Computed values

Q: What does rev-vdW-DF2 give for Si(nPr)(OMe)3 adsorbed on Ru(0001), with a quarter layer of O in hcp hollows (2×2) (coverage 0.57 per nm², intact)?
A: The shortest bond from adsorbate O to surface Ru is 2.35 Å.